First-principles data

Compound & Symmetry & System & Method & Remark & Formation energy [eV] \\
\hline
Zr2V3W & R-3m & neutral V vacancy, 24-atom cell, from the pure elements & r2SCAN-L & doubtful: it includes the strain energy of another functional's geometry & 2.5 \\
MgRuNiAl & F$\bar{4}$3m, No. 216 & neutral Al-on-Ni antisite defect ($\mathrm{Al_{Ni}}$), 32-atom cell, from the pure elements & mBEEF & doubtful: it includes the strain energy of another functional's geometry & 0.3 \\
Sr$_{3}$RhIn$_{3}$Sn$_{2}$ & P31m, No. 157 & neutral missing Sr atom ($\mathrm{v_{Sr}}$), 27-atom cell, from the pure elements & HSE06 hybrid DFT & doubtful: it includes the strain energy of another functional's geometry & 3.1 \\
CdZn$_{3}$S$_{2}$Te$_{2}$ & P3m1, No. 156 & neutral missing Cd atom ($\mathrm{v_{Cd}}$), 32-atom cell, from the pure elements & PET-OMat-S (machine-learned potential) & - & 2.8 \\